[PBE0-D3(BJ)//ωB97X-D3(BJ)] gas-phase dissociation Ag(PMe3) → Ag + PMe3 (remark: not checked against measurements): bond dissociation energy at 0 K = 0.54 eV
[r²SCAN-D4//ωB97X-D3(BJ)] gas-phase bond fission of CHClI yielding CHCl + I (remark: not checked against measurements; a ground state's spin is unsure): bond dissociation energy at 0 K = 2.51 eV